DFT results

PbSe4 [P1] by DEVSIM and ngspice, from AMSET on HSE06's bands → single-stage delay time τd in the ring oscillator 7.2 ps, RO energy/cycle per stage 2.60 fJ